At the DFT-PBEsol level, a (100) slab of D023 zirconium trialuminide (4.0 Å thick layer) shows a mean distance to the closest neighbouring atom of 2.719 Å, a slab thickness d between the centres of the outermost atoms of 2.979 Å and a minimum interatomic distance of 2.596 Å. At the DFT (LDA) level, the (001) surface of FeB-type TiSi (Pnma) (12.3 Å film) shows a mean distance to the closest neighbouring atom of 2.431 Å, a slab thickness d between the centres of the outermost atoms of 11.49 Å and a minimum interatomic distance of 2.352 Å. According to DFT (LDA), a (10-10) slab of wurtzite indium phosphide (14.3 Å thick layer) has a mean distance to the closest neighbouring atom of 2.489 Å, a slab thickness d between the centres of the outermost atoms of 12.37 Å and a minimum interatomic distance of 2.422 Å. According to DFT (LDA), a (110) slab of HfTi₂N₂O (I4mm) (8.6 Å thick layer) has a mean distance to the closest neighbouring atom of 2.068 Å, a slab thickness d between the centres of the outermost atoms of 6.686 Å and a minimum interatomic distance of 1.996 Å.